Calculated properties

| Formula | System | Theory | Remark | Eb (positive = bound) vs. H_i at 4.9 Å depth in 4H-SiC, EF = (EV + EC)/2 of 4H-SiC [eV] | Binding energy of H (positive for bound) referenced to the H interstitial 4.9 Å deep in 4H-SiC, EF at the conduction-band minimum of 4H-SiC [eV] |
|---|---|---|---|---|---|
| N on C's site with added H near the interface of nitrided SiO2 on the polar faces of 4H-SiC | 6.4 Å inside 4H-SiC at interface 1 with nitrided SiO2 (Si face, (0001)) | r2SCAN meta-GGA | one site in one model; not checked against measurements | 0.66 | 0.83 |